Q: What does PBE0-D3(BJ) give for the gas-phase reaction Ge(allyl)Cl3 → GeCl3 + allyl?
A: The shortest Ge–C bond distance to the departing ligand in the reactant is 1.944 angstrom, the longest germanium-carbon distance to the departing ligand in the reactant is 3.741 angstrom, the total bond order to the leaving ligand (Wiberg-Mayer analysis) is 0.88, the relaxed bond stiffness (inverse compliance) of the bond being cleaved is 242 N/m, the Σq_Bader over the atoms of the leaving ligand, reactant state is -0.22 e and the ΔE_elec for dissociation into unrelaxed fragments is 315 kJ mol⁻¹.